Simulation summary

compound, space group, system, functional, remark, result
Bi1.467As0.533Te3, "R-3m, no. 166", random solid solution, r²SCAN+rVV10, -, mean nearest neighbour distances (Bi–Te) 3.15 Å; mean nearest neighbour distances (As–Te) 3.00 Å
kosmochlor (NaCrSi2O6), -, "(100) facet, a half-occupied layer of NaCr termination above O", r²SCAN+U, -, surface energy 1.4 J/m2
HfO2, -, "O migration by the vacancy mechanism, monoclinic, charge +2", DFT-r2SCAN, not checked against measurements, "migration barrier (one hop, over the third shortest distance, 2.65 Å) 0.88 eV"
BaSi0.125Ge0.875O3, P212121, random alloy, DFT-r2SCAN, -, volume 17 Å³/atom
CaB2C2, "I4/mcm, no. 140", B vacancy defect (Vac_B), r²SCAN with HSE06 band edges, further charges may be stable, emission width at 300 K (hole capture at charge +2) 0.36 eV
ScPSe3S, "P-1, no. 2", "Br substitutional on Se (Br_Se), site multiplicity 2, Wyckoff letter i, coordinates 0.41, 0.26, 0.37", r²SCAN+rVV10 with HSE06 band edges, -, emission width at 300 K (hole capture at charge 0) 0.40 eV
ordered Cd0.5Zn0.5Te, "I-42d, no. 122", Te vacancy defect (Vac_Te), DFT-HSE06, -, transition level above valence band (+2/0) 0.86 eV; transition level below conduction band (+2/0) 1.02 eV; transition level above valence band (0/-2) 1.77 eV; transition level below conduction band (0/-2) 0.11 eV
Ca2RhPtZn, "Imm2, no. 44", "(011) facet, Pt termination above Ca and, on the other side, Zn termination above Rh", DFT-r2SCAN, -, mean surface energy 1.09 J/m²; mean tensile surface stress averaged over directions 0.5 N/m